Computed values

Ir3Co4 [R3m], -1% uniaxial strain along [1-100] by PBEsol → mean transverse strain 0.251 %
Ti3Co3Ge2Si [P-62m], -1% uniaxial strain along [11-20] by PBEsol → mean transverse strain 0.306 %
AlB2-type CrB2 [P6/mmm, No. 191], -0.5% uniaxial strain along [0001] by PBEsol → mean transverse strain 0.093 %
hexagonal Ta2Nb2MoP5 [P-6m2, No. 187], -1.5% uniaxial strain along [11-20] by r2SCAN → mean transverse strain 0.371 %
VZrCN [R3m], +0.5% uniaxial strain along [0001] by r2SCAN → mean transverse strain -0.119 %
TiSnTaS6 [P3m1], -1% uniaxial strain along [11-20] by r²SCAN+D3(BJ) → mean transverse strain 0.220 %
hexagonal Ni3In [P63/mmc, No. 194], -0.8% uniaxial strain along [0001] by r2SCAN → mean transverse strain 0.246 %
trigonal AgGaS2 [P3m1, No. 156], -3% uniaxial strain along [11-20] by HSE06 → mean transverse strain 3.528 %
layered LiCrO2, -1.6% uniaxial strain along [0001] by PBEsol (remark: not the ground state) → mean transverse strain 0.234 %
hexagonal SrAg3Al2 [P6/mmm, No. 191], -3% uniaxial strain along [0001] by r2SCAN → mean transverse strain 1.314 %
AuCu3Sn4 [P-3m1], -1% uniaxial strain along [11-20] by r2SCAN → mean transverse strain 0.380 %
rhombohedral ZrNbO4 [R-3m, No. 166], +1% uniaxial strain along [0001] by r2SCAN → mean transverse strain -0.408 %
rhombohedral W3Ti2Si2C7 [R3m, No. 160], -1% uniaxial strain along [0001] by r2SCAN → mean transverse strain 0.331 %
PtCoO2 delafossite, -1.5% uniaxial strain along [0001] by r2SCAN → mean transverse strain 0.445 %
2H-NbSe2, +4.5% uniaxial strain along [1-100] by r²SCAN+D3(BJ) → mean transverse strain -1.057 %
trigonal GaAl5P6 [P31m, No. 157], -0.5% uniaxial strain along [11-20] by PBEsol → mean transverse strain 0.128 %
tetragonal Mo3Co4Ni5 [P4/mmm, No. 123], -2.25% uniaxial strain along [110] by r2SCAN → mean transverse strain 0.717 %
Ga2Al4N3As3 [P3m1], +0.8% uniaxial strain along [1-100] by PBEsol → mean transverse strain -0.235 %
tetragonal IrRh6In [P4/mmm, No. 123], -1.5% uniaxial strain along [001] by r2SCAN → mean transverse strain 0.491 %
trigonal TaPt2S2Se4 [P3m1, No. 156], -1% uniaxial strain along [11-20] by r²SCAN+D3(BJ) → mean transverse strain 0.395 %
tetragonal NbVRu4Zn2 [P4/mmm, No. 123], -0.5% uniaxial strain along [110] by r2SCAN → mean transverse strain 0.154 %
hexagonal PbTe [P63/mmc, No. 194], +1% uniaxial strain along [0001] by HSE06 → mean transverse strain -0.368 %
tetragonal K5PdAgO2 [P4/mmm, No. 123], -1% uniaxial strain along [001] by HSE06 → mean transverse strain 0.175 %
Cr3Mo3Si2 [R-3], +2% uniaxial strain along [1-100] by r2SCAN → mean transverse strain -0.544 %
hexagonal Cr5Ge3C [P63/mcm, No. 193], -1.2% uniaxial strain along [0001] by PBEsol → mean transverse strain 0.303 %
rhombohedral Zr2Ti2CN3 [R3m, No. 160], -1.2% uniaxial strain along [0001] by r2SCAN → mean transverse strain 0.316 %
beta-Bi2O3, -0.5% uniaxial strain along [110] by HSE06 → mean transverse strain 0.081 %
tetragonal SrIr2P2 [I4/mmm, No. 139], -1.5% uniaxial strain along [110] by r2SCAN → mean transverse strain 0.394 %
wurtzite InSb, -2.4% uniaxial strain along [0001] by r2SCAN → mean transverse strain 0.500 %
O3-NaCoO2, +0.5% uniaxial strain along [1-100] by PBEsol → mean transverse strain -0.120 %
tetragonal HfFeNi6 [P4/mmm, No. 123], +2% uniaxial strain along [001] by PBEsol → mean transverse strain -0.715 %
delta-WC, +2.4% uniaxial strain along [1-100] by r2SCAN → mean transverse strain -0.483 %